PBEsol+D3(BJ) run on antifluorite Mg2Ge (Fm-3m), (111) surface, 3.7 Å film finished: VBM depth below vacuum = 2.99 eV